First-principles data

rutile TiO2 [P42/mnm, #136], Ru(Ti), charge +3, spin 1/2, about Cs symmetry, nucleus: Ti with 6 O at 1.84 to 2.11 Å, 3.09 Å from the atom with the most spin, mean of 2 alike | PBEsol on HSE06 geometries (remark: not checked against measurements) | ⁴⁷Ti QCC 12.7 MHz
HfO2 [Pca21, #29], nearest-neighbor Al(Hf)–Ti(Hf) pair, charge 0, spin 1/2, about C1 symmetry, nucleus: Ti with 7 O at 1.84 to 2.70 Å, part of the defect, 2.7 Å from the atom with the most spin | DD-PBE0 on HSE06 geometries (remark: not checked against measurements; a lower, rearranged state exists; the electron may be partly the host's own) | ⁴⁷Ti QCC 45.5 MHz
tetragonal SrTiO3, Ag(Ti), charge -1, spin 1, about C1 symmetry, nucleus: Ti with 6 O at 1.88 to 2.05 Å, 3.93 Å from the atom with the most spin, mean of 2 alike | DD-PBE0 on HSE06 geometries (remark: not checked against measurements; some of the distortion may be the host's own) | ⁴⁷Ti QCC -21.5 MHz